Calculated properties

| compound | space group | theory | theoretical E_gap [eV] |
|---|---|---|---|
| orthorhombic Na₃Sr₂YbSb₂As | Amm2 | HSE06 | 1.55 |
| monoclinic Cs₂MgZn₂Se₄ | C2/m | HSE06 | 3.21 |
| CaPtTeO6 | P-31c | r2SCAN | 2.83 |
| monoclinic NaTl₂US₄ | P2/m | r2SCAN+rVV10 | 0.80 |
| trigonal KAu₃S₂ | P3̄m1 | HSE06 | 2.02 |
| LiV2O2(BO3) | P21/c | r2SCAN+U | 1.16 |
| trigonal Sr₃Al₂ZrO₈ | P3̄m1 | HSE06 | 5.06 |
| monoclinic NaGe(CO₃)(PO₄) | P2₁/m | HSE06 | 6.38 |
| CmP5 | P21/m | r2SCAN | 0.33 |
| orthorhombic Ba₃TeO₄Cl₂ | Amm2 | HSE06 | 4.71 |
| rhombohedral Li₃Ce₃HfS₈ | R3̄m | HSE06 | 2.50 |
| monoclinic K₂Be(SeO₄)₂·2H₂O | P2₁/c | HSE06 | 6.01 |